First-principles data

- orthorhombic Ta₄Cu₂NaO₁₂ (Immm), V_O (q = 0): r²SCAN change of the net moment by a vacancy -2 μB
- orthorhombic Ni₁₁Ge₃Si₃ (Pmn2₁), V_Ni (q = 0): r²SCAN change of the net moment by a vacancy 0.00 μB
- Pt17Ge9 (Amm2), neutral Pt vacancy: r²SCAN change of the net moment by a vacancy 0.00 μB
- rhombohedral Cd₂Sr₆As₂Te₅ (R-3m), V_Te (q = 0): r2SCAN+rVV10 (remark: unsure) change of the net moment by a vacancy 0.00 μB
- Gd2Mo3O12 (P-421m), neutral Mo vacancy: r²SCAN change of the net moment by a vacancy 2 μB
- hexagonal BiBa₂LiTe (P6₃/mmc), V_Te (q = 0): r2SCAN+rVV10 change of the net moment by a vacancy 0.00 μB
- monoclinic Ba₈Si₂Te₇ (P2/c), V_Te (q = 0): r2SCAN+rVV10 change of the net moment by a vacancy 0.99 μB
- Li2MgHfZrN4 (P3m1), neutral N vacancy: r²SCAN change of the net moment by a vacancy 0.00 μB
- La3MnSi5 (P-62m), neutral Mn vacancy: r²SCAN change of the net moment by a vacancy -2.95 μB
- triclinic Sn₂CuMgSiAs₅ (P1), V_Cu (q = 0): r²SCAN change of the net moment by a vacancy 0.00 μB
- rock-salt PbSe (Fm-3m), neutral Pb vacancy: r2SCAN+rVV10 change of the net moment by a vacancy 0.00 μB
- Sr9Y2Bi2Se9 (C2/m), neutral Se vacancy: r²SCAN change of the net moment by a vacancy 0.00 μB
- rhombohedral Ru₄GeSi₃ (R3), V_Si (q = 0): r²SCAN change of the net moment by a vacancy 0.96 μB
- pyrochlore Pd₂Gd₂O₇, V_O (q = 0): HSE change of the net moment by a vacancy 0.00 μB
- tetragonal ZnHgSi₂As₄ (I-4), V_Zn (q = 0): r²SCAN change of the net moment by a vacancy 0.00 μB
- Ni13Pd5In6N4 (P4/mmm), neutral N vacancy: r²SCAN change of the net moment by a vacancy 0.00 μB